Computed values

DFT (r2SCAN) run on Cu5Ge (space group R32) finished: resistivity at 300 K = 9 μΩ cm
HSE12s run on AcLaTl2S4 (space group P2/m) finished: calculated band gap = 2.7 eV
hybrid DFT (HSE06) run on CaZn2SSe2 (space group I-4m2) finished: volume = 25 Å³/atom
DFT-PBEsol run on Ti4Mo3Ir (space group Pmmm) finished: density of states within about 0.2 eV of the Fermi level = 1.102 states/eV per atom, shear modulus (Hill average) = 53.23 GPa, Young's modulus (Hill average) = 146.9 GPa, Poisson's ratio (Hill average) = 0.380, longitudinal speed of sound in a polycrystal = 5.447 km/s, transverse speed of sound in a polycrystal = 2.396 km/s
DFT (r2SCAN) run on Cd3PbTe4 (space group Pmm2), lattice parameters set to Cd3HgTe4 values finished: calculated band gap = 1.3 eV
GFN1-xTB (tight binding) run on B1 indium mononitride, uniaxial strain ∥ [110]: +3%, transverse dimensions constant finished: lowest optical phonon at the zone centre (negative if imaginary) = 224.3 cm⁻¹
HSE12 run on Sn2Si2CGe3 (space group Amm2) finished: bulk modulus = 81 GPa
GAM run on KGaH4 (potassium tetrahydrogallate) (space group F-43m) (remark: without LO-TO splitting) finished: highest zone-center phonon = 1766 cm-1
GFN1-xTB (tight binding) run on CuPt-ordered Ga0.5Al0.5As, (0001) in-plane biaxial strain of +1.5% finished: volume = 23 Å³/atom
DFT-PBEsol run on MgSbTe2Br (space group C2/m) finished: bulk modulus = 25 GPa
DFT (r2SCAN) run on SrMgZn2Al2 (space group P-3m1) finished: density of states within about 0.2 eV of the Fermi level = 0.376 states/eV per atom, Drude plasma energy (mean over directions) = 5.018 eV, Drude plasma energy (in the basal plane) = 5.232 eV, Drude plasma energy (along c) = 4.559 eV, resistivity times mean free path, ρλ (mean over directions) = 15.63 10⁻¹⁶ Ω m², resistivity times mean free path, ρλ (in the basal plane) = 14.30 10⁻¹⁶ Ω m²
B3LYP run on CaMnS2O8 (space group C2/m), on the lattice of CaCoS2O8 (remark: without LO-TO splitting) finished: highest zone-center phonon = 1246 cm-1
MACE-MPA-0 (machine-learned potential) run on MgTiIrPt (space group I-4m2) finished: volume = 15 Å³/atom
HSE12 run on RbPI6 (space group C2/m) finished: calculated band gap = 0.0 eV
DD-r²SCANH run on SrSb2Sc2O7 (space group R32) finished: calculated smallest direct gap = 6.166 eV
MACE-MPA-0 (machine-learned potential) run on La3NiAg2 (space group P4/mmm) finished: lowest optical phonon at the zone centre (negative if imaginary) = 28.96 cm⁻¹